| Formula | Space group | Theory | Remark | Result |
|---|---|---|---|---|
| MgSc5Cu3Ni3 | Imm2 | r2SCAN+rVV10 | doubtful: it includes the strain energy of another functional's geometry | formation energy per atom -0.33 eV atom⁻¹ |
| Mg4RhNi | I422, No. 97 | PBEsol | - | modulus of rigidity (Hill average) 31.00 GPa; aggregate Young's modulus Y (VRH) 80.71 GPa; C11 96.59 GPa; C12 68.28 GPa; C13 40.21 GPa; C33 120.0 GPa |